Calculated properties

Q: What does SevenNet-l3i5+D3(BJ) (machine-learned potential) give for PdSr2H4 (I4/mmm, No. 139)?
A: The lowest optical phonon at the zone centre (negative if imaginary) is 80.48 cm⁻¹.

Task: estimate the PET-MAD-S 1.6 (machine-learned potential) result for Rh3TaB (Pm-3m, No. 221).
Answer: lowest optical phonon at the zone centre (negative if imaginary) 36.11 cm⁻¹